Computed values

rev-vdW-DF2 gives a (11$\bar{2}$0)-oriented surface of TaNb$_2$WC$_4$ [#160] (film 6.3 angstroms in thickness) a workfunction of 4.45 eV. HISS gives a (1 0 0)-oriented surface of LaPtGa$_3$ [#107] (film 4.3 angstroms in thickness) a workfunction of 4.19 eV. PBEsol+SOC gives a (0 1 0)-oriented surface of MnFe$_2$Ga [#71] (film 4.0 angstroms in thickness) a workfunction of 4.45 eV. HSE06 hybrid DFT predicts that the (10-10) surface of BaCu4As2 [R-3m] (4.8 Å film) has a workfunction of 3.63 eV.